Computed values

* Cd6Se5Te (space group R3), neutral selenium vacancy (site 3 of 3), 24-atom supercell, elemental reference states: r²SCAN (remark: doubtful: it includes the strain energy of another functional's geometry) formation enthalpy 2.84 eV
* wurtzite zinc oxide, neutral oxygen vacancy, 36-atom supercell, Zn-rich conditions: AM05 (remark: doubtful: it includes the strain energy of another functional's geometry) formation enthalpy 1.45 eV
* Bi2InSbTe3Se3, neutral selenium-on-tellurium antisite defect (next to 1 Bi and 2 In) in a sheet, 20-atom supercell, elemental reference states: GGA-PBE formation enthalpy -0.29 eV
* WMo3N4 (space group P-6m2), neutral molybdenum vacancy (site 1 of 2), 32-atom supercell, elemental reference states: PET-MAD-S 1.6 (machine-learned potential) formation enthalpy 0.13 eV
* B1 lead telluride, neutral hydrogen at an interstitial site, 32-atom supercell, Te-rich conditions: GGA-PBEsol formation enthalpy 1.29 eV
* SiC (space group Imm2), neutral Cu interstitial, 30-atom cell, Si-rich: PBE+D3(BJ) (remark: doubtful: it includes the strain energy of another functional's geometry) formation enthalpy 2.23 eV
* ScCd3 (space group P63/mmc), neutral cadmium-on-scandium antisite defect, 24-atom supercell, Cd-rich conditions: PET-OMAD-S (machine-learned potential) formation enthalpy 0.34 eV
* In2AlP3 (space group P-3m1), neutral In vacancy, 24-atom cell, from the pure elements: vdW-DF-cx (remark: doubtful: it includes the strain energy of another functional's geometry) formation enthalpy 2.05 eV
* MnPtFe6 (space group P4/mmm), neutral Pt vacancy, 32-atom cell, from the pure elements: GGA-PBEsol (remark: doubtful) formation enthalpy 2.56 eV
* InAlPSb (space group R3m), neutral aluminum-on-antimony antisite defect, 28-atom supercell, elemental reference states: rSCAN (remark: doubtful: it includes the strain energy of another functional's geometry) formation enthalpy 0.05 eV
* WAl12 (space group Im-3), neutral tungsten-on-aluminum antisite defect, 26-atom supercell, Al-rich conditions: GGA-PBEsol (remark: doubtful: it includes the strain energy of another functional's geometry) formation enthalpy 2.00 eV
* nickel oxide (space group P42/mmc), neutral oxygen vacancy, 32-atom supercell, O-rich conditions: r²SCAN formation enthalpy 3.98 eV
* GeSb2STe3 (space group R3m), neutral sulfur vacancy, 28-atom supercell, elemental reference states: rev-vdW-DF2 formation enthalpy 1.47 eV
* lanthanum yttrium oxide (space group P3m1), neutral oxygen vacancy (4-fold site), 30-atom supercell, elemental reference states: LDA formation enthalpy 7.24 eV
* Sb4Se3Te3 (space group P-1), neutral tellurium-on-antimony antisite defect (next to 4 Se and 2 Te), 30-atom supercell, elemental reference states: GGA-PBE (remark: doubtful: it includes the strain energy of another functional's geometry) formation enthalpy 0.99 eV
* AgCu5Sn2 (space group Pmm2), neutral Sn vacancy (site 2 of 2), 32-atom cell, from the pure elements: r²SCAN formation enthalpy 1.54 eV
* LaPt5 (space group P6/mmm), neutral boron at an interstitial site, 36-atom supercell, La-rich conditions: r²SCAN (remark: doubtful) formation enthalpy 1.53 eV
* WSiC2 (space group P63mc), neutral silicon vacancy, 32-atom supercell, elemental reference states: GGA-PBEsol (remark: doubtful: it includes the strain energy of another functional's geometry) formation enthalpy 4.22 eV
* lithium iodate (space group P3), neutral iodine vacancy, 30-atom supercell, elemental reference states: GGA-PBEsol formation enthalpy 6.33 eV
* NaBH8O7 (space group P-1), neutral oxygen vacancy (site 5 of 7), 34-atom supercell, elemental reference states: PBE+D3(BJ) formation enthalpy 3.64 eV
* GaAlAsSb (space group P3m1), neutral As-on-Sb antisite, under -2% of biaxial strain in the (0001) plane (on the ordered crystal's own axes), 36-atom cell, from the pure elements: LDA (remark: doubtful) formation enthalpy -0.67 eV
* HfZrTi2O8 (space group Pm), neutral zirconium-on-titanium antisite defect (site 1 of 2), 24-atom supercell, elemental reference states: LAK (remark: doubtful: it includes the strain energy of another functional's geometry) formation enthalpy -0.74 eV
* RuIrO4 (space group Cmmm), neutral O vacancy (next to 2 Ir and 1 Ru), under -1.5% of biaxial strain in the (100) plane ({110} on the underlying tetragonal axes), 24-atom cell, from the pure elements: GGA-PBEsol formation enthalpy 3.54 eV
* aluminum sulfide (space group Cc), neutral copper at an interstitial site, 30-atom supercell, S-rich conditions: GGA-PBEsol (remark: doubtful: it includes the strain energy of another functional's geometry) formation enthalpy 1.79 eV
* B1 cesium chloride, neutral native chlorine interstitial, 32-atom supercell, Cs-rich conditions: LDA (remark: doubtful: it includes the strain energy of another functional's geometry) formation enthalpy 5.27 eV
* Pd6Si2Ge (space group P3), neutral Si vacancy (site 1 of 2), 27-atom cell, from the pure elements: GGA-PBEsol formation enthalpy 3.10 eV
* rutile-type cobalt(II) fluoride, neutral cobalt vacancy, 24-atom supercell, Co-rich conditions: GGA-PBEsol formation enthalpy 0.85 eV
* 2H-tungsten ditelluride, neutral tungsten-on-tellurium antisite defect, 24-atom supercell at +2.4% equibiaxial strain parallel to (0001), W-rich growth conditions: MACE-MPA-0 (machine-learned potential) (remark: doubtful: it includes the strain energy of another functional's geometry) formation enthalpy 3.69 eV
* InGaAlSb3 (space group P1), neutral indium vacancy (site 2 of 2), 24-atom supercell, elemental reference states: SevenNet-0 (machine-learned potential) formation enthalpy 1.12 eV
* Al3PAs2 (space group Cm), neutral arsenic vacancy (site 3 of 4), 36-atom supercell, elemental reference states: PET-OMat-S (machine-learned potential) formation enthalpy 3.65 eV
* Ge3Sn (space group P3m1), neutral Sn vacancy (site 2 of 2), 32-atom cell, Ge-rich: RPBE (remark: doubtful: it includes the strain energy of another functional's geometry) formation enthalpy -0.01 eV
* Hf2TiC3 (space group P-3m1), neutral nitrogen at an interstitial site, 24-atom supercell, elemental reference states: WC (remark: doubtful: it includes the strain energy of another functional's geometry) formation enthalpy 2.74 eV